{"compound": "4H-SiC (P63mc) with As on 1.56% of the C sites (7.6×10²⁰ cm⁻³)", "system": "periodic array of neutral dopants, site beside 4 Si (hexagonal), at the undoped r2SCAN lattice, a competing form, moved to the site beside 4 Si (quasi-cubic), site symmetry 3m", "method": "r2SCAN meta-GGA", "remark": "not checked against measurements", "excess energy over the preferred structure with the dopant on a site of 3m symmetry [eV]": 0.02, "avg. NN bond length at the As atom [Å]": 2.199, "min. NN distance of As [Å]": 2.199, "maximum As–ligand bond length [Å]": 2.200, "As displacement from the substitutional site [Å]": 0.02}
{"compound": "4H-SiC (space group P6₃mc) with 0.781% of the Si atoms replaced by Ge (3.8×10²⁰ cm⁻³)", "system": "periodic array of neutral dopants, site beside 4 C (hexagonal), at the undoped r2SCAN lattice, a competing form, moved to the site beside 4 C (quasi-cubic), site symmetry 3m", "method": "r2SCAN meta-GGA", "remark": "not checked against measurements", "excess energy over the preferred structure with the dopant on a site of 3m symmetry [eV]": 0.03, "avg. NN bond length at the Ge atom [Å]": 1.955, "min. NN distance of Ge [Å]": 1.954, "maximum Ge–ligand bond length [Å]": 1.959, "Ge displacement from the substitutional site [Å]": 0.01}
{"compound": "heavily Sn-doped 4H-SiC (P6_3mc) with 6.25% substitution on the Si sublattice (3.0×10²¹ cm⁻³)", "system": "periodic array of neutral dopants, site beside 4 C (hexagonal), at the undoped r2SCAN lattice, a competing form, moved to the site beside 4 C (quasi-cubic), site symmetry 3m", "method": "r2SCAN meta-GGA", "remark": "not checked against measurements", "excess energy over the preferred structure with the dopant on a site of 3m symmetry [eV]": 0.06, "avg. NN bond length at the Sn atom [Å]": 2.055, "min. NN distance of Sn [Å]": 2.048, "maximum Sn–ligand bond length [Å]": 2.075, "Sn displacement from the substitutional site [Å]": 0.03}
{"compound": "heavily As-doped 4H-SiC (P6_3mc) with 6.25% substitution on the Si sublattice (3.0×10²¹ cm⁻³)", "system": "periodic array of neutral dopants, site beside 4 C (quasi-cubic), at the undoped r2SCAN lattice, a competing form, moved to the site beside 4 C (hexagonal), site symmetry 3m", "method": "r2SCAN meta-GGA", "remark": "not checked against measurements", "excess energy over the preferred structure with the dopant on a site of 3m symmetry [eV]": 0.10, "avg. NN bond length at the As atom [Å]": 1.935, "min. NN distance of As [Å]": 1.934, "maximum As–ligand bond length [Å]": 1.940, "As displacement from the substitutional site [Å]": 0.01}
{"compound": "R3m phase of InGaZnO₄ with tungsten impurities occupying 6.25% of the indium lattice sites (7.7×10²⁰ per cm³)", "system": "crystal with Ga and Zn in separate layers, periodic array of neutral dopants, at the undoped r2SCAN lattice, a competing form, site symmetry 3m", "method": "r2SCAN meta-GGA", "remark": "not checked against measurements", "excess energy over the preferred structure with the dopant on a site of 3m symmetry [eV]": 0.79, "avg. NN bond length at the W atom [Å]": 2.025, "min. NN distance of W [Å]": 2.012, "maximum W–ligand bond length [Å]": 2.037, "W displacement from the substitutional site [Å]": 0.05}
{"compound": "bulk SiGe (F-43m) in which 1.56% of the germanium sites are occupied by nitrogen (impurity density 3.7×10²⁰ cm⁻³)", "system": "ordered alloy, periodic array of neutral dopants, at the undoped r2SCAN lattice, a competing form, site symmetry -43m", "method": "r2SCAN meta-GGA", "remark": "not checked against measurements", "excess energy over the preferred structure with the dopant on a site of 3m symmetry [eV]": 0.32, "avg. NN bond length at the N atom [Å]": 2.048, "N displacement from the substitutional site [Å]": 0.00}
{"compound": "bulk SiGe (F-43m) in which 3.7% of the germanium sites are occupied by nitrogen (impurity density 8.7×10²⁰ cm⁻³)", "system": "ordered alloy, periodic array of neutral dopants, at the undoped r2SCAN lattice, a competing form, site symmetry -43m", "method": "r2SCAN meta-GGA", "remark": "not checked against measurements", "excess energy over the preferred structure with the dopant on a site of 3m symmetry [eV]": 0.22, "avg. NN bond length at the N atom [Å]": 2.070, "N displacement from the substitutional site [Å]": 0.00}
{"compound": "heavily N-doped 4H-SiC (P6_3mc) with 2.78% substitution on the C sublattice (1.3×10²¹ cm⁻³)", "system": "periodic array of neutral dopants, site beside 4 Si (hexagonal), at the undoped r2SCAN lattice, a competing form, moved to the site beside 4 Si (quasi-cubic), site symmetry 3m", "method": "r2SCAN meta-GGA", "remark": "not checked against measurements", "excess energy over the preferred structure with the dopant on a site of 3m symmetry [eV]": 0.02, "avg. NN bond length at the N atom [Å]": 1.913, "min. NN distance of N [Å]": 1.910, "maximum N–ligand bond length [Å]": 1.914, "N displacement from the substitutional site [Å]": 0.00}
{"compound": "heavily Sb-doped 4H-SiC (P6_3mc) with 2.08% substitution on the C sublattice (1.0×10²¹ cm⁻³)", "system": "periodic array of neutral dopants, site beside 4 Si (hexagonal), at the undoped r2SCAN lattice, a competing form, moved to the site beside 4 Si (quasi-cubic), site symmetry 3m", "method": "r2SCAN meta-GGA", "remark": "not checked against measurements", "excess energy over the preferred structure with the dopant on a site of 3m symmetry [eV]": 0.07, "avg. NN bond length at the Sb atom [Å]": 2.319, "min. NN distance of Sb [Å]": 2.318, "maximum Sb–ligand bond length [Å]": 2.320, "Sb displacement from the substitutional site [Å]": 0.04}
{"compound": "heavily B-doped 4H-SiC (P6_3mc) with 6.25% substitution on the Si sublattice (3.0×10²¹ cm⁻³)", "system": "periodic array of neutral dopants, site beside 4 C (hexagonal), at the undoped r2SCAN lattice, a competing form, moved to the site beside 4 C (quasi-cubic), site symmetry 3m", "method": "r2SCAN meta-GGA", "remark": "not checked against measurements", "excess energy over the preferred structure with the dopant on a site of 3m symmetry [eV]": 0.03, "avg. NN bond length at the B atom [Å]": 1.781, "min. NN distance of B [Å]": 1.709, "maximum B–ligand bond length [Å]": 1.805, "B displacement from the substitutional site [Å]": 0.05}
{"compound": "heavily P-doped 4H-SiC (P6_3mc) with 2.08% substitution on the C sublattice (1.0×10²¹ cm⁻³)", "system": "periodic array of neutral dopants, site beside 4 Si (hexagonal), at the undoped r2SCAN lattice, a competing form, moved to the site beside 4 Si (quasi-cubic), site symmetry 3m", "method": "r2SCAN meta-GGA", "remark": "not checked against measurements", "excess energy over the preferred structure with the dopant on a site of 3m symmetry [eV]": 0.02, "avg. NN bond length at the P atom [Å]": 2.147, "min. NN distance of P [Å]": 2.147, "maximum P–ligand bond length [Å]": 2.148, "P displacement from the substitutional site [Å]": 0.02}
{"compound": "heavily In-doped 4H-SiC (P6_3mc) with 6.25% substitution on the C sublattice (3.0×10²¹ cm⁻³)", "system": "periodic array of neutral dopants, site beside 4 Si (hexagonal), at the undoped r2SCAN lattice, a competing form, moved to the site beside 4 Si (quasi-cubic), site symmetry 3m", "method": "r2SCAN meta-GGA", "remark": "not checked against measurements", "excess energy over the preferred structure with the dopant on a site of 3m symmetry [eV]": 0.18, "avg. NN bond length at the In atom [Å]": 2.343, "min. NN distance of In [Å]": 2.271, "maximum In–ligand bond length [Å]": 2.367, "In displacement from the substitutional site [Å]": 0.00}
{"compound": "InGaZnO4 (R3m) with Hf on 6.25% of the In sites (7.7×10²⁰ cm⁻³)", "system": "crystal with Ga and Zn in separate layers, periodic array of neutral dopants, at the undoped r2SCAN lattice, a competing form, site symmetry 3m", "method": "r2SCAN meta-GGA", "remark": "not checked against measurements", "excess energy over the preferred structure with the dopant on a site of 3m symmetry [eV]": 0.00, "avg. NN bond length at the Hf atom [Å]": 2.103, "min. NN distance of Hf [Å]": 2.098, "maximum Hf–ligand bond length [Å]": 2.107, "Hf displacement from the substitutional site [Å]": 0.04}
{"compound": "heavily N-doped 4H-SiC (P6_3mc) with 2.08% substitution on the C sublattice (1.0×10²¹ cm⁻³)", "system": "periodic array of neutral dopants, site beside 4 Si (quasi-cubic), at the undoped r2SCAN lattice, a competing form, moved to the site beside 4 Si (hexagonal), site symmetry 3m", "method": "r2SCAN meta-GGA", "remark": "not checked against measurements", "excess energy over the preferred structure with the dopant on a site of 3m symmetry [eV]": 0.01, "avg. NN bond length at the N atom [Å]": 1.913, "min. NN distance of N [Å]": 1.911, "maximum N–ligand bond length [Å]": 1.917, "N displacement from the substitutional site [Å]": 0.00}
{"compound": "heavily Sn-doped 4H-SiC (P6_3mc) with 2.08% substitution on the Si sublattice (1.0×10²¹ cm⁻³)", "system": "periodic array of neutral dopants, site beside 4 C (hexagonal), at the undoped r2SCAN lattice, a competing form, moved to the site beside 4 C (quasi-cubic), site symmetry 3m", "method": "r2SCAN meta-GGA", "remark": "not checked against measurements", "excess energy over the preferred structure with the dopant on a site of 3m symmetry [eV]": 0.05, "avg. NN bond length at the Sn atom [Å]": 2.087, "min. NN distance of Sn [Å]": 2.087, "maximum Sn–ligand bond length [Å]": 2.088, "Sn displacement from the substitutional site [Å]": 0.01}
{"compound": "ZnO (P63mc) with Ta on 2.78% of the Zn sites (1.2×10²¹ cm⁻³)", "system": "periodic array of neutral dopants, at the undoped r2SCAN lattice, lowest competing form, site symmetry m", "method": "r2SCAN meta-GGA", "remark": "not checked against measurements", "excess energy over the preferred structure with the dopant on a site of 3m symmetry [eV]": 0.54, "avg. NN bond length at the Ta atom [Å]": 1.938, "min. NN distance of Ta [Å]": 1.931, "maximum Ta–ligand bond length [Å]": 1.946, "Ta displacement from the substitutional site [Å]": 0.05, "magnetic moment per impurity atom [μB]": 0.94}
{"compound": "heavily doped InGaZnO₄ (R3m) in which 3.1×10²¹ sulfur atoms per cm³ replace 6.25% of the oxygen atoms", "system": "crystal with Ga and Zn in separate layers, periodic array of neutral dopants, site beside 1 Ga and 3 Zn, at the undoped r2SCAN lattice, a competing form, moved to the site beside 1 Zn and 3 In, site symmetry 3m", "method": "r2SCAN meta-GGA", "remark": "not checked against measurements", "excess energy over the preferred structure with the dopant on a site of 3m symmetry [eV]": 0.12, "avg. NN bond length at the S atom [Å]": 2.358, "min. NN distance of S [Å]": 2.153, "maximum S–ligand bond length [Å]": 2.426, "S displacement from the substitutional site [Å]": 0.23}